1. IrP₂O₇ (#2), at 600 K: r2SCAN meta-GGA 50% thermal conductivity accumulation frequency at 100 nm grain size 69 cm^-1, 90% thermal conductivity accumulation frequency at 100 nm grain size 215 cm^-1